Calculated properties

glassy InGaZnO4, O atom (neighbours Zn at 1.87 Å (which has 4 O), Zn at 1.87 Å (3 O), In at 2.05 Å (5 O); 2.54 Å from the defect) at an O vacancy (charge +2; the missing O was bonded to 1 In, 1 Ga and 1 Zn; nearest metals In at 2.1 Å, Zn at 2.2 Å, Ga at 2.4 Å, Zn at 2.9 Å and Zn at 3.0 Å)
functional: HSE06 on r2SCAN geometries
remark: such values missed their lab check; a learned potential made the glass
C_Q(¹⁷O): 5.39 MHz
asymmetry parameter of the nuclear quadrupole interaction: 0.28